We ran r²SCAN+D3(BJ) on CuBC4N4 (copper(I) tetracyanoborate) [#215] (under biaxial strain of -2.4% in the (111) plane) and found that its lowest ω_opt(Γ) (< 0 if imaginary) is 62.42 cm-1, its relative permittivity εr (electronic contribution, averaged over directions) is 3.175, its long-wavelength refractive index n∞ averaged over polarisation directions is 1.782 and its birefringence (ne − no) is 0.042.

When 3R-MoSe2 [R3m] (-1.6% uniaxial strain along [0001]) is calculated with GFN1-xTB (tight binding) (remark: doubtful: it relaxed to a cell whose proportions differ from the given one's by over 8%), the E_strain is 1.115 meV per atom and the tension-positive uniaxial stress is -1.170 GPa.

When RhRu [Pm-3m] (on the lattice of RhAl) is calculated with LDA+SOC, the density of states within about 0.2 eV of the Fermi energy is 1.946 states/eV per atom and the Fermi-surface average of vF is 2.999 10⁵ m/s.

When Sc4As3Te [#65] is calculated with PET-MAD-S 1.6 (machine-learned potential), the V/N is 21.7 Å^3/atom.

When Cu2HgSiSe2Te2 [#42] is calculated with PBEsol+D3(BJ), the density of states within about 0.2 eV of the Fermi energy is 0.084 states/eV per atom.

We ran PBEsol on MoAs (molybdenum monoarsenide) [#187] and found that its V/N is 15.8 Å^3/atom.

When LuTaS4 [P2/c] is calculated with r2SCAN, the formation energy from the elements is -1.54 eV atom⁻¹.

When InMnGaF6 [#149] (under biaxial strain of +3% in the (0001) plane) is calculated with HSE06, the magnetic moment per atom is 0.56 Bohr magnetons per atom.